GGA-PBEsol gives RP-phase Sr3Ti2O7 ((001) film clamped to the lattice of LaNiO3, space group Ccce, the ideal Ruddlesden-Popper cell's axes a ≤ b, single domain at 0 K and fixed strain) (remark: the same calculation in r2SCAN+rVV10 missed its lab check) an average static dielectric constant of 59.8, a static k value in the film thickness direction of 37.1, an ε_a(0) of 71.1, a static dielectric constant along b of 71.1 and a c-axis static κ of 37.1.
DFT-LDA gives rutile TiO2 with 2 Al for Ti and 1 O vacancy in 16 formula units (lowest arrangement found, (100) film at -1% biaxial strain, space group Cm, the ideal rutile cell's axes, single domain at 0 K and fixed strain) (remark: the same calculation in r2SCAN+rVV10 missed its lab check; the rutile cell can't hold a distortion that may lower it; undoped rutile TiO2 comes out much too soft) an average static dielectric constant of 120, a static k value in the film thickness direction of 75.6, an ε_a(0) of 75.9, a static dielectric constant along b of 66.7 and a c-axis static κ of 218.
r2SCAN+rVV10 predicts that monoclinic (P21/c) ZrO2 with Y on 12.5% of the cation sites and compensating vacancies on 3.12% of the O sites, with the dopants clustered on neighbouring sites (stress-free, Zr28Y4O62 cell) has a direction-averaged clamped-strain static permittivity of 18.9, an average high-frequency dielectric constant ε_∞ of 4.69, a smallest principal value of ε_r^S (static) of 16.3, an intermediate principal value of the clamped static dielectric tensor of 19.3 and a maximum principal static dielectric constant, strain-clamped of 21.1.
DFT-LDA predicts that m-HfO2 (space group P21/c) with substitutional Gd at 3.12% and Sc at 3.12% of cation sites plus charge-compensating vacancies at 1.56% of O sites (stress-free, one quasi-random Hf30GdScO63 cell) has a direction-averaged clamped-strain static permittivity of 17.3, a smallest principal value of ε_r^S (static) of 14.4, an intermediate principal value of the clamped static dielectric tensor of 17.9 and a maximum principal static dielectric constant, strain-clamped of 19.6.
GGA-PBEsol gives zinc-doped tetragonal Hf0.5Zr0.5O2 (space group P42/nmc) with Zn on 6.25% of its cation sites and compensating vacancies on 3.12% of its O sites (stress-free, one quasi-random Hf15Zr15Zn2O62 cell) (remark: the same calculation in r2SCAN+rVV10 missed its lab check) a direction-averaged clamped-strain static permittivity of 43.4, a smallest principal value of ε_r^S (static) of 21.4, an intermediate principal value of the clamped static dielectric tensor of 43.1 and a maximum principal static dielectric constant, strain-clamped of 65.7.
r²SCAN predicts that lutetium-doped tetragonal ZrO2 (space group P42/nmc) with Lu on 6.25% of its cation sites and compensating vacancies on 1.56% of its O sites (clamped to the polar phase's (111) plane at +2% biaxial strain, in its own lowest orientation, one quasi-random Zr30Lu2O63 cell) (remark: the same calculation in r2SCAN+rVV10 missed its lab check; the tetragonal cell is distorted, and is tetragonal only on average) has a direction-averaged clamped-strain static permittivity of 60.4, a clamped out-of-plane static dielectric constant, with the fourfold axis tilted about 55° from the normal of 30.6, a smallest principal value of ε_r^S (static) of 21.5, an intermediate principal value of the clamped static dielectric tensor of 42.3 and a maximum principal static dielectric constant, strain-clamped of 117.4.
GGA-PBEsol gives polar orthorhombic ZrO2 (space group 29) with cation-site In at 6.25% and compensating O vacancies on 1.56% of the O sublattice (stress-free, one quasi-random Zr30In2O63 cell) a direction-averaged clamped-strain static permittivity of 26.0, a low-frequency dielectric constant along [100], the long axis, at constant strain of 22.1, a low-frequency dielectric constant along [010], clamped cell of 27.8 and an ε_c at fixed strain (static, polar axis) of 28.1.
r2SCAN+rVV10 predicts that polar orthorhombic HfO2 (space group 29) with cation-site Nd at 12.5% and compensating O vacancies on 3.12% of the O sublattice (stress-free, one quasi-random Hf28Nd4O62 cell) (remark: the polar phase is strongly distorted) has a direction-averaged clamped-strain static permittivity of 24.0, a low-frequency dielectric constant along [100], the long axis, at constant strain of 20.7, a low-frequency dielectric constant along [010], clamped cell of 25.4 and an ε_c at fixed strain (static, polar axis) of 26.0.
r²SCAN gives polar orthorhombic Hf0.5Zr0.5O2 (space group 29) with cation-site La at 12.5% and compensating O vacancies on 3.12% of the O sublattice (stress-free, one quasi-random Hf14Zr14La4O62 cell) a direction-averaged clamped-strain static permittivity of 27.8, a low-frequency dielectric constant along [100], the long axis, at constant strain of 24.1, a low-frequency dielectric constant along [010], clamped cell of 26.7 and an ε_c at fixed strain (static, polar axis) of 32.5.
GGA-PBEsol gives tetragonal ZrO2:Ge (P42/nmc, Ge at 6.25% of cations) (clamped to the polar phase's (001) plane at -2% biaxial strain, in its own lowest orientation, one quasi-random Zr30Ge2O64 cell) (remark: the same calculation in r2SCAN+rVV10 missed its lab check) a direction-averaged clamped-strain static permittivity of 36.3, a static ε^S_33 in the film frame, with the fourfold axis in the film plane of 45.2, a smallest principal value of ε_r^S (static) of 21.3, an intermediate principal value of the clamped static dielectric tensor of 42.3 and a maximum principal static dielectric constant, strain-clamped of 45.4.
GGA-PBEsol predicts that perovskite CaTiO3 with 6 Sn for Ti in 8 formula units (one quasi-random cell, stress-free, space group P21, pseudocubic axes a ≤ b ≤ c, single domain at 0 K and fixed strain) (remark: the same calculation in r2SCAN+rVV10 missed its lab check; r2SCAN+rVV10 overestimates undoped CaTiO3's permittivity) has an average static dielectric constant of 23.6, an ε_a(0) of 21.0, a static dielectric constant along b of 28.4 and a c-axis static κ of 21.4.
DFT-LDA gives monoclinic P21/c HfO2 with 6.25% cation-site Al doping and 1.56% of O sites vacant for charge compensation (clamped to the polar phase's (001) plane at +2% biaxial strain, in its own lowest orientation, one quasi-random Hf30Al2O63 cell) (remark: not checked against measurements) a direction-averaged clamped-strain static permittivity of 17.1, a low-frequency clamped dielectric constant normal to the film, long and twofold axes in-plane of 19.4, an average high-frequency dielectric constant ε_∞ of 4.85, a smallest principal value of ε_r^S (static) of 14.6, an intermediate principal value of the clamped static dielectric tensor of 17.4 and a maximum principal static dielectric constant, strain-clamped of 19.5.
r2SCAN+rVV10 predicts that indium-doped tetragonal ZrO2 (space group P42/nmc) with In on 6.25% of its cation sites and compensating vacancies on 1.56% of its O sites (clamped to the polar phase's (111) plane at -2% biaxial strain, in its own lowest orientation, one quasi-random Zr30In2O63 cell) (remark: this method missed its lab check; linear only in small fields) has a direction-averaged clamped-strain static permittivity of 42.2, a clamped out-of-plane static dielectric constant, with the fourfold axis tilted about 55° from the normal of 55.4, a smallest principal value of ε_r^S (static) of 19.1, an intermediate principal value of the clamped static dielectric tensor of 37.5 and a maximum principal static dielectric constant, strain-clamped of 70.0.
r2SCAN+rVV10 with PBEsol's Born charges and ε∞ gives Ba-doped SrTiO3 perovskite (3 Ba replacing Sr per 4 f.u.) (lowest arrangement found, (001) film clamped to the lattice of LaNiO3, space group P4mm, pseudocubic axes a ≤ b, single domain at 0 K and fixed strain) (remark: this method missed its lab check; for one orientation of the dopants; the cell is polar, so this may be a frozen ferroelectric's response; omits the quantum motion that keeps real SrTiO3 non-polar) an average static dielectric constant of 36.0, a static k value in the film thickness direction of 17.7, an ε_a(0) of 45.2, a static dielectric constant along b of 45.2 and a c-axis static κ of 17.7.
GGA-PBEsol predicts that anatase TiO2 with 2 Al for Ti and 2 Sb for Ti in 8 formula units (lowest arrangement found, stress-free, space group C2/m, the ideal anatase cell's axes a ≤ b, single domain at 0 K and fixed strain) (remark: the same calculation in r2SCAN+rVV10 missed its lab check) has an average static dielectric constant of 23.9, an ε_a(0) of 24.6, a static dielectric constant along b of 33.4 and a c-axis static κ of 13.7.
GGA-PBEsol gives ZrO2 in the tetragonal P42/nmc phase (clamped to the polar phase's (001) plane at +1% biaxial strain, in its own lowest orientation) (remark: the same calculation in r2SCAN+rVV10 missed its lab check) a direction-averaged clamped-strain static permittivity of 70.7, a static ε^S_33 in the film frame, with the fourfold axis in the film plane of 92.0, a smallest principal value of ε_r^S (static) of 18.6, an intermediate principal value of the clamped static dielectric tensor of 92.0 and a maximum principal static dielectric constant, strain-clamped of 101.5.
r2SCAN+rVV10 gives polar orthorhombic HfO2 (space group 29) with cation-site In at 6.25% and compensating O vacancies on 1.56% of the O sublattice (stress-free, one quasi-random Hf30In2O63 cell) a direction-averaged clamped-strain static permittivity of 20.6, a low-frequency dielectric constant along [100], the long axis, at constant strain of 18.3, a low-frequency dielectric constant along [010], clamped cell of 22.0 and an ε_c at fixed strain (static, polar axis) of 21.5.
r2SCAN+rVV10 with PBEsol's Born charges and ε∞ gives NaCl-type MgO with 2 Be substituted for Mg per 16 formula units (one quasi-random cell, (111) film at 0% biaxial strain, space group Cm, pseudocubic axes a ≤ b ≤ c, single domain at 0 K and fixed strain) (remark: this method missed its lab check; r2SCAN+rVV10 misses the rise in permittivity seen in real (Be,Mg)O films) an average static dielectric constant of 9.70, a static k value in the film thickness direction of 9.50, an ε_a(0) of 9.44, a static dielectric constant along b of 9.44 and a c-axis static κ of 10.2.
DFT-LDA predicts that perovskite-phase KNbO3 ((001) film at -2% biaxial strain, space group P4mm, pseudocubic axes a ≤ b, single domain at 0 K and fixed strain) (remark: the same calculation in r2SCAN+rVV10 missed its lab check; the cell is polar, so this may be a frozen ferroelectric's response) has an average static dielectric constant of 99.1, a static k value in the film thickness direction of 18.6, an ε_a(0) of 139, a static dielectric constant along b of 140 and a c-axis static κ of 18.6.
r2SCAN+rVV10 with PBEsol's Born charges and ε∞ predicts that (Y + W)-doped rutile TiO2 (8-f.u. cell, Ti sites substituted with 2 Y and 1 W) (lowest arrangement found, stress-free, space group Imm2, the ideal rutile cell's axes a ≤ b, single domain at 0 K and fixed strain) (remark: this method missed its lab check; the cell is polar, so this may be a frozen ferroelectric's response; undoped rutile TiO2 comes out much too soft) has an average static dielectric constant of 45.3, an ε_a(0) of 48.9, a static dielectric constant along b of 48.9 and a c-axis static κ of 38.1.
GGA-PBEsol predicts that SrTiO3 (perovskite, 4 f.u.) with 1 Mg-for-Ti and 2 Nb-for-Ti substitutions (lowest arrangement found, stress-free, space group P1, pseudocubic axes a ≤ b ≤ c, single domain at 0 K and fixed strain) (remark: the same calculation in r2SCAN+rVV10 missed its lab check; a very soft mode makes the permittivity uncertain along one axis; functionals disagree on how polar it is; the cell is polar, so this may be a frozen ferroelectric's response; omits the quantum motion that keeps real SrTiO3 non-polar) has an average static dielectric constant of 205, an ε_a(0) of 477, a static dielectric constant along b of 78.3 and a c-axis static κ of 59.2.
r2SCAN+rVV10 gives polar orthorhombic (Pca21) Hf0.5Zr0.5O2 with Gd on 6.25% of the cation sites and F on 3.12% of the anion sites (stress-free, one quasi-random Hf15Zr15Gd2O62F2 cell) a direction-averaged clamped-strain static permittivity of 22.6, a low-frequency dielectric constant along [100], the long axis, at constant strain of 19.7, a low-frequency dielectric constant along [010], clamped cell of 24.1 and an ε_c at fixed strain (static, polar axis) of 24.1.
GGA-PBEsol predicts that polar orthorhombic HfO2 (space group 29) with cation-site Dy at 12.5% and compensating O vacancies on 3.12% of the O sublattice (stress-free, one quasi-random Hf28Dy4O62 cell) has a direction-averaged clamped-strain static permittivity of 23.6, a low-frequency dielectric constant along [100], the long axis, at constant strain of 20.4, a low-frequency dielectric constant along [010], clamped cell of 23.9 and an ε_c at fixed strain (static, polar axis) of 26.4.
HSE gives Sc,V-codoped polar orthorhombic ZrO2 (Pca2₁) with 9.38% Sc and 9.38% V on the cation sites (stress-free, one quasi-random Zr26Sc3V3O64 cell) (remark: linear only in small fields) a direction-averaged clamped-strain static permittivity of 30.8, a low-frequency dielectric constant along [100], the long axis, at constant strain of 25.5, a low-frequency dielectric constant along [010], clamped cell of 33.0 and an ε_c at fixed strain (static, polar axis) of 34.1.